When the reaction Hf(MeCp)2Me2 → C14H19Hf* + H* (by C-H scission; Hf(MeCp)2Me2 = dimethylbis(methylcyclopentadienyl)hafnium) at a full inhibitor layer of butanethiol (bound by BuSH → C4H9S* + ½ H2; 6.1 per nm²), less one molecule per cell, on bare (110) face of tungsten (1.48 nm² cell) is calculated with rev-vdW-DF2//r2SCAN+rVV10 (remark: not checked against measurements; the reference layer relaxed to a lower form), the transition-state energy (relative to the separated reactants) is 2.02 eV, the activation barrier (from the adsorbed state) is 2.60 eV and the shift of the transition-state energy by the inhibitor (inhibited less uninhibited surface, each at its best site) is 4.09 eV.
When the reaction [C5H5N]* + Ru(tmm)(CO)3 → [C5H5N]Ru(tmm)(CO)2* + CO (Ru(tmm)(CO)3 = tricarbonyl(trimethylenemethane)ruthenium) at a full inhibitor layer of pyridine (bound by pyridine → C5H4N* + H*; 2.0 per nm²) on amorphous MoO3 with an OH density of 4.1 nm⁻², as a model of native Mo oxide (1.46 nm² cell) is calculated with rev-vdW-DF2//r2SCAN+rVV10 (remark: not checked against measurements; a structure isn't fully relaxed; from a constrained structure, not a true saddle; one patch of a glass that a learned potential made), the transition-state energy (relative to the separated reactants) is 1.58 eV and the activation barrier (from the adsorbed state) is 2.33 eV.
We ran optB88-vdW//r2SCAN+rVV10 on the reaction Ta(NtBu)(NMe2)3 → C10H26N4Ta* + H* (by C-H scission; Ta(NtBu)(NMe2)3 = (tert-butylimido)tris(dimethylamido)tantalum) at a full inhibitor layer of butanethiol (bound by BuSH → C4H9S* + ½ H2; 6.1 per nm²), less one molecule per cell, on bare (111) face of copper (1.48 nm² cell) (remark: not checked against measurements; a surface atom is drawn up, over an unknown barrier; an unconfirmed saddle; its electronic state is in doubt) and found that its transition-state energy (relative to the separated reactants) is 1.69 eV, its activation barrier (from the adsorbed state) is 2.63 eV and its shift of the transition-state energy by the inhibitor (inhibited less uninhibited surface, each at its best site) is 2.30 eV.
We ran optB88-vdW//r2SCAN+rVV10 on the reaction O-H* + HfCl4 → O-HfCl3* + HCl at a full inhibitor layer of butanoic acid (bound by nPrCOOH + OH* → C4H7O2* + H2O; 5.0 per nm²) on a-HfO2 with an OH site density of 6.7 sites/nm² (1.19 nm² cell) (remark: not checked against measurements; a lower path may exist; from a constrained structure, not a true saddle; one patch of a glass that a learned potential made) and found that its transition-state energy (relative to the separated reactants) is 2.78 eV, its activation barrier (from the adsorbed state) is 3.41 eV and its shift of the transition-state energy by the inhibitor (inhibited less uninhibited surface, each at its best site) is 4.27 eV.
We ran r2SCAN+rVV10 on the reaction O-H* + Si(NCO)4 → O-Si(NCO)3* + HNCO at a full inhibitor layer of (dimethylamino)trimethylsilane (bound by SiMe3(NMe2) + H* → SiC3H9* + C2H7N; 2.8 per nm²) on a-SiO2 with an OH site density of 4.1 sites/nm² (1.45 nm² cell) (remark: not checked against measurements; one patch of a glass that a learned potential made; the slab has a lower form) and found that its transition-state energy (relative to the separated reactants) is 1.90 eV, its activation barrier (from the adsorbed state) is 2.69 eV, its shift of the transition-state energy by the inhibitor (inhibited less uninhibited surface, each at its best site) is 1.67 eV, its reaction energy (from the separated reactants to the adsorbed products) is -0.12 eV and its reaction energy (from the separated reactants to the separated products) is 0.30 eV.
We ran r2SCAN+rVV10 on the reaction Hf(NMe2)4 → C8H23HfN4* + H* (by C-H scission; Hf(NMe2)4 = tetrakis(dimethylamido)hafnium) at a full inhibitor layer of pentanenitrile (bound by BuCN → C5H8N* + ½ H2; 2.5 per nm²) on bare (0001) face of ruthenium (1.57 nm² cell) (remark: not checked against measurements) and found that its transition-state energy (relative to the separated reactants) is -0.29 eV, its activation barrier (from the adsorbed state) is 0.58 eV, its shift of the transition-state energy by the inhibitor (inhibited less uninhibited surface, each at its best site) is 3.29 eV and its reaction energy (from the separated reactants to the adsorbed products) is -0.74 eV.
We ran HSE06-D3(BJ)//r2SCAN+rVV10 on the reaction HfCl4 → HfCl3* + Cl* at a full inhibitor layer of butanethiol (bound by BuSH + OH* → C4H9S* + H2O; 5.5 per nm²), less one molecule per cell, on (0001) facet of wurtzite-type ZnO bearing 5.6 bridging hydroxyl (OH) groups per square nanometer (1.44 nm² cell) (remark: not checked against measurements; the polar slab has an unscreened field; the top may be a constrained point on the way into the layer; the top of the way in, as none of the reaction's own was located) and found that its transition-state energy (relative to the separated reactants) is 0.10 eV.
When the reaction Mo(PhEt)2 → Mo(PhEt)* + PhEt (Mo(PhEt)2 = bis(ethylbenzene)molybdenum) on a-WO3 with 4.1 OH/nm² (W native oxide model) (1.46 nm² cell) is calculated with HSE06-D3(BJ)//r2SCAN+rVV10 (remark: r2SCAN+rVV10 missed its lab check on barriers; a lower path may exist; from a constrained structure, not a true saddle; its electronic state is in doubt; one patch of a glass that a learned potential made), the transition-state energy (relative to the separated reactants) is -0.66 eV.
We ran HSE06-D3(BJ)//r2SCAN+rVV10 on the reaction [C4H9S]* + MoO2Cl2 → Cl* + [C4H9S]MoO2Cl at a full inhibitor layer of butanethiol (bound by BuSH + NH2* → C4H9S* + NH3; 3.4 per nm²), less one molecule per cell, on Si(100)-(2×1), with one NH2 and one H on each dimer, and every NH2 on the same side of the row (1.18 nm² cell) (remark: not checked against measurements) and found that its transition-state energy (relative to the separated reactants) is -0.09 eV, its activation barrier (from the adsorbed state) is 1.24 eV, its reaction energy (from the separated reactants to the adsorbed products) is -0.95 eV and its reaction energy (from the separated reactants to the separated products) is 0.27 eV.
When the reaction O-H* + MoO2Cl2 → O-MoO2Cl* + HCl at a full inhibitor layer of (dimethylamino)trimethylsilane (bound by SiMe3(NMe2) + H* → SiC3H9* + C2H7N; 2.3 per nm²), less one molecule per cell, on hydroxylated rutile SnO2(110), with 4.7 terminal OH and 4.7 bridging OH per nm² (1.29 nm² cell) is calculated with HSE06-D3(BJ)//r2SCAN+rVV10 (remark: not checked against measurements; sensitive to the slab's thickness), the transition-state energy (relative to the separated reactants) is -0.40 eV, the activation barrier (from the adsorbed state) is 0.73 eV, the shift of the transition-state energy by the inhibitor (inhibited less uninhibited surface, each at its best site) is 0.02 eV, the reaction energy (from the separated reactants to the adsorbed products) is -0.74 eV and the reaction energy (from the separated reactants to the separated products) is -0.41 eV.
We ran r2SCAN+rVV10 on the reaction [C5H4N]* + MoO2Cl2 → Cl* + [C5H4N]MoO2Cl* at a full inhibitor layer of pyridine (bound by pyridine → C5H4N* + ½ H2; 4.2 per nm²) on bare (111) face of platinum (1.67 nm² cell) (remark: not checked against measurements; an unconfirmed saddle) and found that its transition-state energy (relative to the separated reactants) is 0.71 eV.
When the reaction N-H* + APTES → N-Si(OEt)2(C3H8N)* + EtOH (APTES = (3-aminopropyl)triethoxysilane) on amorphous Si3N4, surface groups: 4.3 NH2/nm² + 4.3 NH/nm² (1.16 nm² cell) is calculated with r2SCAN+rVV10 (remark: this method missed its lab check on barriers; a higher saddle may lie on the way; an unconfirmed saddle; its edge-sharing tetrahedra may be unusually reactive; one patch of a glass that a learned potential made; the slab has a lower form), the transition-state energy (relative to the separated reactants) is 0.21 eV.
When the reaction O-H* + Ru(cymene)(chd) → O-Ru(chd)(cymene·H)* (Ru(cymene)(chd) = (1,3-cyclohexadiene)(p-cymene)ruthenium) on TiN(111) capped by 1 ML O in the next-layer N positions, with one in three O bearing H (0.93 nm² cell) is calculated with RPBE//r2SCAN+rVV10 (remark: r2SCAN+rVV10 missed its lab check on barriers; from a constrained structure, not a true saddle), the transition-state energy (relative to the separated reactants) is 2.31 eV.
We ran rev-vdW-DF2//r2SCAN+rVV10 on the reaction CoCp2 → Co(C5H5)* + C5H5* (CoCp2 = bis(cyclopentadienyl)cobalt) at a full inhibitor layer of butanethiol (bound by BuSH → C4H9S* + ½ H2; 6.1 per nm²), less one molecule per cell, on bare (0001) face of cobalt (1.47 nm² cell) (remark: not checked against measurements; a surface atom is drawn up, over an unknown barrier; from a constrained structure, not a true saddle; the inhibitors move aside, over an unknown barrier) and found that its transition-state energy (relative to the separated reactants) is 4.15 eV and its shift of the transition-state energy by the inhibitor (inhibited less uninhibited surface, each at its best site) is 5.01 eV.
When the reaction [C6H13S]* + Mo(CO)6 → [C6H13S]Mo(CO)5* + CO at a full inhibitor layer of hexanethiol (bound by HexSH → C6H13S* + ½ H2; 5.9 per nm²) on bare (110) face of molybdenum (1.54 nm² cell) is calculated with optB88-vdW//r2SCAN+rVV10 (remark: not checked against measurements; the top may be a constrained point on the way into the layer), the transition-state energy (relative to the separated reactants) is 5.67 eV.
We ran r2SCAN+rVV10 on the reaction MoO2Cl2 → MoO2Cl* + Cl* at a full inhibitor layer of aniline (bound by aniline → C6H6N* + ½ H2; 3.9 per nm²) on bare cubic TaN(100), distorted (1.54 nm² cell) (remark: not checked against measurements; a surface atom is drawn up, over an unknown barrier; from a constrained structure, not a true saddle; its electronic state is in doubt; the ideal slab's distortion is peculiar to this cell; the top may be a constrained point on the way into the layer) and found that its transition-state energy (relative to the separated reactants) is -0.76 eV and its shift of the transition-state energy by the inhibitor (inhibited less uninhibited surface, each at its best site) is 5.16 eV.